CCSD(T)//ωB97X-D3(BJ) gives the gas-phase dissociative electron attachment e⁻ + Si(vinyl)F3 → Si(vinyl)F2⁻ + F (remark: not checked against measurements) a thermochemical threshold at 0 K of 5.29 eV.

PBEsol on rescaled r2SCAN geometries predicts that a free-standing 0.21 nm thick (100) film of TiN (Fm-3m) (1 atomic layer, 300 K, current along [001]) (remark: not checked against measurements) has a ballistic conductance per unit width of 3.42 G₀/nm, a Sharvin conductance per unit area of 1.26 ×10¹⁵ S/m², a ballistic conductance per area normalized to the bulk value of 1.11, a bulk-normalized conductivity (CRTA, same τ as bulk) of 0.641 and a ratio of majority-spin to total ballistic conductance of 87 %.

r2SCAN predicts that an O atom (bonded to 3 In and 1 Ga; 2.73 Å from the defect) at interstitial H (charge +1; as a hydroxyl; nearest metals In at 2.6 Å, In at 2.6 Å, Zn at 2.8 Å, Ga at 3.0 Å and Ga at 3.0 Å) in a-InGaZnO$_4$ at a low density of 5.53 g/cm³ (remark: not checked against measurements; a learned potential made the glass; without the cell's charged background, about 0.2 eV higher per unit of positive charge; with the core hole its sign may differ) has an initial-state O 1s core-level binding energy shift relative to the O average in the defect-free film of 0.35 eV and an O 1s binding energy shift without final-state effects, relative to the same atom in the absence of the defect of 0.12 eV.

rev-vdW-DF2 with HSE06 band edges predicts that interstitial As in YAG (Y3Al5O12) (Ia-3d) (with the pure elements as reservoirs) (remark: a lower state may be missing; an unsure finite-size correction; not checked against measurements) has a defect formation energy with E$_F$ halfway between the VBM and CBM of 6.30 eV and a lowest-formation-energy charge state at midgap of 3 e.

PBE0-D3(BJ) gives the gas-phase reaction Se(NEt2)2 → SeH(NEt2) + EtN=CHMe (remark: not checked against measurements) a reaction enthalpy change, ΔH$_{rxn}$ (298 K) of 38.1 kJ/mol and a ΔS of reaction at T = 298 K and p = 1 bar of 198 J/(mol K).

ωB97M-V without VV10//ωB97X-D3(BJ) predicts that gaseous AlMe2(NiPr2) (name: (diisopropylamido)dimethylaluminium) has a total dipole moment of 0.58 D.

PBE0-D3(BJ) on r2SCAN+rVV10 geometries predicts that the reaction Si-H + H2O → Si-OH + H2 of one molecule with one Si-H bond in hydrogenated amorphous silicon nitride (SiN:H) with 20% H (modelled as Si44N62H26) (mean over 3 typical bonds) (remark: the same calculation in r2SCAN+rVV10 missed its lab check on reaction energies; the glass is a bond-switching model) has a ΔE$_{rxn}$ (vs. free molecule + empty glass, by-product removed to the gas phase, negative = favourable) of -0.96 eV.

rev-vdW-DF2//r2SCAN+rVV10 predicts that NO adsorbed on β-Si3N4(0001) with 6.0 NH2 and 6.0 NH per nm² (coverage 0.67 per nm², intact) (remark: not checked against measurements) has a binding energy to the surface (negative if bound) of -0.19 eV.

harmonic transition-state theory on RPBE//rev-vdW-DF2 predicts that the bond scission of adsorbed BHCl$_2$ that gives BCl$_2$* and H* on cobalt (0001) has a decadic logarithm of the forward rate coefficient in s⁻¹ at 200 °C of 11.6, a decadic logarithm of the forward rate coefficient in s⁻¹ at 300 °C of 12.0, a decadic logarithm of the forward rate coefficient in s⁻¹ at 400 °C of 12.3, a log10 of the reverse rate coefficient in s⁻¹ per surface site at 300 °C, for unit coverages of the reacting species of 12.4 and a log10 of the reaction probability per incident gas molecule at 300 °C of -0.5.

harmonic transition-state theory on r2SCAN+rVV10//rev-vdW-DF2 gives transfer of CH$_3$NCH$_2$ from adsorbed Mo(CH$_3$NCH$_2$) to the Mo(110) surface, leaving a Mo adatom (remark: the same calculation in rev-vdW-DF2 missed its lab check on barriers) a decadic logarithm of the forward rate coefficient in s⁻¹ at 200 °C of 7.8, a decadic logarithm of the forward rate coefficient in s⁻¹ at 300 °C of 8.7, a decadic logarithm of the forward rate coefficient in s⁻¹ at 400 °C of 9.4 and a log10 of the reverse rate coefficient in s⁻¹ per surface site at 300 °C, for unit coverages of the reacting species of 6.6.

ωB97X-D3(BJ) predicts that the gas-phase ligand exchange BF3 + AlCl3 → BClF2 + AlCl2F has a B-Cl distance (new bond, first product) of 1.74 Å, a first-product Mayer bond order for the newly created B–Cl bond of 1.30, a first product's Hirshfeld charge on boron of 0.34 e, an Al-F distance (new bond, second product) of 1.64 Å, a Mayer bond order (MBO) of the newly formed Al–F bond in the second product of 1.15 and a Hirshfeld atomic charge of Al in the second reaction product of 0.64 e.

r2SCAN on r2SCAN+rVV10 geometries predicts that the reaction Si-CH3 + NH3 → Si-NH2 + CH4 of one molecule with one Si-CH3 bond in porous organosilica glass (SiCOH) with Me/Si = 2/3 (simulation cell: Si$_{27}$C$_{18}$O$_{45}$H$_{54}$) (at one 1.84 Å bond picked as typical, with the attacked Si bonded to 3 O and 1 C, and the leaving C to 3 H and 1 Si at angles of 111°, 111° and 112° to the bond) (remark: not checked against measurements; the glass is a bond-switching model) has an energy of the unreacted molecule adjacent to the bond vs. the isolated molecule and guest-free glass of -0.14 eV.

transition-state theory on r2SCAN+rVV10 predicts that bis(ethylcyclopentadienyl)ruthenium adsorbed on a full inhibitor layer of (dimethylamino)trimethylsilane (bound by SiMe3(NMe2) → SiC4H12N* + CH3*; 0.9 per nm²) on adsorbate-free amorphous Al$_2$O$_3$ (1.11 nm² cell) (remark: not checked against measurements; one patch of a glass that a learned potential made; with estimated vibrations) has an Arrhenius parameter E$_a$ of molecular desorption at 250 °C of 1.11 eV, a base-10 logarithm of the Arrhenius A factor for non-dissociative desorption in s⁻¹ at 250 °C of 18.2, a log10 of the rate coefficient for molecular desorption in s⁻¹ at 150 °C of 5.0, a log10 of the rate coefficient for molecular desorption in s⁻¹ at 250 °C of 7.6 and a log10 of the rate coefficient for molecular desorption in s⁻¹ at 350 °C of 9.3.

optB88-vdW//rev-vdW-DF2 predicts that the surface reaction cyclo[C(C(C)(CH$_3$))CHCHC(CO)CHCH](a) → cyclo[C(C(C)(CH$_3$))CHCHC(C)CHCH](a) + O(a) on the Ru(10-11) facet (remark: not checked against measurements) has a reaction energy with each species adsorbed separately of -0.36 eV.

B2GP-PLYP-D3(BJ)//ωB97X-D3(BJ) predicts that the dissociative (e,2e) reaction of gas-phase GaCl$_2$(NSi$_2$H$_6$) leading to neutral GaCl$_2$ and structurally rearranged NSi$_2$H$_6$⁺ (remark: not checked against measurements) has a thermochemical threshold at 0 K of 9.76 eV.

ωB97X-D3(BJ) gives gaseous ZrF3I a permanent dipole moment of 0.18 D.

RPBE-D3//r2SCAN+rVV10 predicts that HF on Ge(100)-(2×1) where every dimer carries one SH on one atom and one H on the other, the SH always on the same side of the row (coverage 0.78 per nm², intact) (remark: not checked against measurements) has a binding energy to the surface (negative if bound) of -0.42 eV.

HSE06 ΔSCF on r2SCAN+rVV10 geometries gives a Cl atom (in ClMoO2; bonded to Mo) of the adsorbed product of the step MoO2Cl2 → MoO2Cl* + Cl* on bare AlN(10-10) surface (coverage 1.08 per nm²) (remark: not checked against measurements; the product may have lower forms) a chemical shift ΔE$_b$ of the chlorine 2p3/2 binding energy relative to chlorine bonded to molybdenum in MoO$_2$Cl$_2$ vapour of -2.90 eV.

r2SCAN predicts that an O atom (bonded to 2 In and 1 Ga; 3.18 Å from the defect) at an O vacancy (charge +2; the missing O was bonded to 1 In, 1 Ga and 2 Zn; nearest metals Zn at 2.0 Å, Zn at 2.3 Å, In at 2.6 Å, Ga at 2.9 Å and Ga at 3.2 Å) in amorphous 5:1:3 indium-gallium-zinc oxide (remark: such values missed their lab check; a learned potential made the glass; includes a lasting rearrangement of the glass) has a ¹⁷O quadrupole coupling C_Q (eQV_zz/h) of 3.88 MHz and a quadrupolar asymmetry parameter η$_Q$ of 0.62.

DD-r2SCAN predicts that Ta on Ga's site in wurtzite GaN (P63mc) (net spin 0 μB at charge +2 and 1 μB at charge +1) (remark: such values missed their lab check) has an energy released on relaxing charge state +2 from the equilibrium geometry of charge state +1 to its own of 0.70 eV, an electron–phonon coupling strength (Huang–Rhys factor) in charge state +2, from the geometry of charge state +1 of 15, an accepting-mode phonon energy ħΩ for charge state +2, along the +2/+1 configuration coordinate of 41 meV, an energy released on relaxing charge state +1 from the equilibrium geometry of charge state +2 to its own of 0.64 eV, an electron–phonon coupling strength (Huang–Rhys factor) in charge state +1, from the geometry of charge state +2 of 15 and an accepting-mode phonon energy ħΩ for charge state +1, along the +2/+1 configuration coordinate of 38 meV.

r2SCAN + a Boltzmann size-effect model gives CuMg$_2$ (Fddd, #70) ((010) top surface, current along [100], single crystal with fully diffuse surfaces, with a the shortest axis and c the longest) (remark: not checked against measurements; its bulk resistivity comes from a calculation that missed its lab check) a ρ(295 K) of a square wire, w = h = 5 nm of 25.7 μΩ-cm, a ρ(295 K) of a square wire, w = h = 10 nm of 15.5 μΩ-cm and a ρ(295 K) of a square wire, w = h = 20 nm of 10.3 μΩ-cm.

rev-vdW-DF2 + harmonic transition-state theory predicts that diffusion of subsurface B toward the Al/Sc-terminated Al$_3$Sc(111) surface (1.1 B atoms/nm², from its most stable site up to 2.15 Å deep to that on the surface) (remark: not checked against measurements; a host atom moved far off its site) has a log10 of the rate coefficient in 1/s at 200 °C of 5.7, a log10 of the rate coefficient in 1/s at 300 °C of 7.0 and a log10 of the rate coefficient in 1/s at 400 °C of 7.9.

r2SCAN+rVV10 gives perovskite SrTiO3 ((111) film at +3% biaxial strain, space group Cc) (remark: not checked against measurements) an oxygen character of the valence-band-edge states of 0.98, a proportion of the conduction band edge derived from titanium states of 0.88 and a proportion of the conduction band edge derived from oxygen states of 0.09.

r2SCAN+rVV10 predicts that the band of the rock of CH3 bonded to N (mixed with the bend of OH bonded to Si; the 2nd highest in wavenumber of 4 such; one mode per cell) at the reacting site after the step O-H* + O-Hf(C5H5)(NMe2)2* → (O)2Hf(C5H5)(NMe2)* + HNMe2 (earlier: HfCp(NMe2)3 binds at O-H and loses NMe2 as HNMe2) on amorphous SiO2 with 4.1 OH per nm² (1.5 nm² cell) (remark: one small patch, and a learned potential made the glass; the product may have lower forms) has a portion of the band attributable to the stated motion of 68 %.

LDA predicts that Sr-Sn co-doped wurtzite GaN with 4.17% Sr and 4.17% Sn on the cation sites (stress-free, one quasi-random Ga44Sr2Sn2N48 cell) (remark: the same calculation in r2SCAN+rVV10 missed its lab check) has an in-plane optical dielectric constant (perpendicular to c) of 5.93 and an electronic dielectric constant along [0001] of 6.09.

LC-ωPBE-D3(BJ)/SMD//B3LYP-D4 predicts that Si–Cl bond cleavage in SiH$_3$-Cl by F⁻ in aqueous solution (3 further explicit waters, etchant at 1 mol/L, associative path) (remark: this method missed its lab check; the change with temperature is unreliable; rough, as its top isn't a saddle) has a log10 of the pseudo-first-order Eyring rate constant per bond in s⁻¹ at 80 °C and 1 mol/L etchant of 7.1.

r2SCAN predicts that interstitial Pd (Pd$_\text{i}$) in palladium silicide (Pd$_2$Si) (P-62m, #189) (remark: not checked against measurements; the crystal distorts easily, so it may depend on the cell) has a migration volume ΔV$_m$ along [001] of 9.4 Å3 and an absolute value of the imaginary vibrational frequency at the transition state for the jump along the c axis of 2.0 THz.

r2SCAN gives an H atom (neighbours In at 1.84 Å (which has 4 O), In at 2.03 Å (5 O); nearest O at 2.88 and 2.94 Å) at an O vacancy holding one H (charge +1; as H on metal; the missing O was bonded to 4 In; nearest metals In at 2.0 Å, In at 2.2 Å, In at 2.8 Å, In at 3.0 Å and In at 3.6 Å) in amorphous indium zinc oxide with an atomic In:Zn ratio of 5:1 (remark: such values missed their lab check, which had only other elements; a learned potential made the glass) a ²H quadrupolar coupling constant (C_Q) of 0.048 MHz and a quadrupolar asymmetry parameter η$_Q$ of 0.41.

ωB97M-V/C-PCM//B3LYP-D4 with no outer waters gives the conversion of [Cu(H$_2$O)$_6$]²⁺ to [Cu(C$_3$H$_{10}$N$_2$)(H$_2$O)$_3$]²⁺ in water with uptake of one C$_3$H$_{10}$N$_2$ and loss of 3 H$_2$O (ligand, in any protonation state: 1,3-diaminopropane) (remark: the same calculation in ωB97M-V/SMD missed its lab check; a structure keeps a stray imaginary mode) a log10 of the complex formation constant at 25 °C of 18.9.

r2SCAN gives Si substituting for Ni at the Σ9 (221)[1-10] symmetric tilt grain boundary in CsCl-type NiAl (one solute atom per 0.74 nm²) (remark: not checked against measurements; the cut leaves faces that lie above the crystal's plain ones) a Rice-Wang embrittlement energy per solute atom, signed negative for embrittlers and positive for cohesion enhancers, solute not redistributed after cleavage of -1.13 eV, a change in ideal work of separation per area, solute remaining where cleavage leaves it of -0.25 J m-2 and an as-cleaved fracture-surface segregation energy relative to substitutional solute in bulk NiAl (negative = attractive) of -2.90 eV.

ωB97M(2)//PBE0-D3(BJ) predicts that the gas-phase reaction SiH4 → SiH2 + H2 (remark: the same calculation in ωB97M-V missed its lab check) has a one-step activation enthalpy at 298 K of 243.5 kJ/mol.

ωB97X-D3(BJ) predicts that the reactant complex of the gas-phase protolysis Cu(acac)2 + HCl → Cu(acac)Cl + Hacac (doublet; Hacac: acetylacetone (enol), acac: acetylacetonate) has a distance between the Cu and O atoms whose bond is broken in the reaction of 1.92 Å, a Cu–O Mayer BO (bond cleaved in the reaction) of 1.10, a distance between the H and Cl atoms whose bond is broken in the reaction of 1.30 Å, a H–Cl Mayer BO (bond cleaved in the reaction) of 0.93, a copper–chlorine distance for the bond that the reaction forms of 4.42 Å and a MBO of the Cu–Cl bond that forms in the reaction of 0.00.